When the (0001) surface of TaMo6 (R-3m) (19.1 Å film) is calculated with EAM (force field), the surface energy is 2.67 J/m².
When a (001)-oriented monoclinic Bi3S6Sc surface (P21/m, No. 11) (film thickness 11.0 Å) is calculated with HSEsol+SOC, the ionization potential is 5.17 eV.